First-principles data

With r²SCAN, we obtain for CdAs4 (space group P21/c) a bulk modulus of 51 GPa.

Calculations on V3O7 (space group C2/c) with r2SCAN+rVV10 yield a bulk modulus of 149 GPa.

With r²SCAN, we obtain for AcTh2P3 (space group Immm) a volume of 27.0 Å³/atom.

Calculations on WTeO6 (space group R-3) with r²SCAN yield a magnetic moment of 0.00 μB/atom.

With DD-r2SCANH, we obtain for monoclinic Dy2O3 (space group C2/m) (remark: 4f levels left out) a theoretical band gap of 6.61 eV. Experiment gives Dy2O3 (Ia-3) a band gap of 4.9 eV.

Calculations on SiAsSe (space group P2/m) with r2SCAN+rVV10 yield a magnetic moment of 0.00 μB/atom.

Calculations on the CoTeSe(010) surface (space group Pca21) (slab: large) with RPBE yield an adsorption energy of Cl by RPBE of -0.16 eV.

Calculations on Fe2Pt (space group I4/mmm) with r²SCAN yield a lead of parallel spins over the best other order of 14 meV per magnetic atom.

With HSE, we obtain for Ba2HgSe2 (space group P42/mcm) a theoretical band gap of 1.75 eV.

Calculations on MgSc4(SH)2S6 (space group Imm2) with r²SCAN yield a density of 2.51 g/cm³, an energy above competing phases of 40 meV/atom and a cohesive energy of 4.75 eV/atom.

With r2SCAN+rVV10, we obtain for KMo3Si6N12 (space group P-62m) a formation energy of -1.10 eV/atom.

With r²SCAN, we obtain for the CoMoN2(11-24) surface (space group P63/mmc) a work function of 4.54 eV.

With r²SCAN, we obtain for a neutral Vac_{Cu} center in Ta8CuAu3 (space group Pmmm) a change of the net moment by a vacancy of 0.00 μB.

Calculations on Hf2Ru4SnSi (space group P4/mmm) with r²SCAN yield a formation energy of -0.74 eV/atom.

With r²SCAN, we obtain for OsAl (space group Pm-3m) a bulk modulus of 256 GPa.

With r²SCAN, we obtain for the Al5Si18C20PN4(101) surface (space group P1) (remark: may be polar) a surface energy of 3.38 J/m2.

Calculations on the Ta3SiB4(001) surface (space group Pmmm) with r²SCAN (remark: on (001), O next to Si, H to Si and Ta) yield a barrier to splitting gaseous H2O in r2SCAN of 0.80 eV, a barrier to splitting adsorbed H2O in r2SCAN of 0.96 eV, a transition-state energy for splitting H2O in r2SCAN of 0.8 eV and an energy of H2O's fragments side by side in r2SCAN of -0.91 eV.

Calculations on ScTiSi (space group P4/nmm) with r²SCAN (remark: the magnetic order is undecided) yield a magnetic moment of 0.17 μB/atom.

With r2SCAN+rVV10, we obtain for Rb5Gd2Sc3O10 (space group Cmcm) a largest atomic moment of 6.85 μB, a magnetisation of 0.00 T and a lead of parallel spins over the best other order of -1 meV per magnetic atom.

With r²SCAN, we obtain for KBaNiUO6 (space group P4/nmm) a shear modulus of 63 GPa and a Young's modulus of 159 GPa.

Calculations on BaPtAuSb2 (space group P21/m) with r2SCAN+rVV10 yield a formation energy of -0.83 eV/atom.

With r²SCAN, we obtain for MnB2 (space group Pnma) a density of 5.69 g/cm³, an energy above competing phases of 179 meV/atom, a cohesive energy of 5.36 eV/atom and a states at Fermi level of 0.13 per eV per atom. When MnB2 (P6/mmm) is measured, the density is 5.3 g/cm³.

Calculations on CmSiO4 (space group I41/amd) with r²SCAN yield a largest atomic moment of 6.04 μB, a magnetisation of 0.91 T, a size of the spin polarisation at Fermi level of 100 % and a lead of parallel spins over the best other order of 82 meV per magnetic atom.

Calculations on LiGeSi2As3 (space group C2/m) with HSE yield a theoretical least direct gap of 2.07 eV.